We ran EAM (force field) on CuAl5 in Pmmm and found that its bulk elastic modulus is 90 GPa. We ran PBEsol on Co1 Fe1 Ga1 Ti1 in #216 (on the lattice of TiFeCoAl) and found that its computed bandgap is 0.0 eV. When ordered SnS0.25Se0.25Te0.5 in #160 (+3.6% biaxial strain in the (11-20) plane) is calculated with r²SCAN, the average volume per atom is 31 A^3/atom. We ran HSE06 on Zn3GaO4 in I-42m (remark: doubtful: it includes the strain energy of another functional's geometry) and found that its formation enthalpy is -1.5 eV atom⁻¹.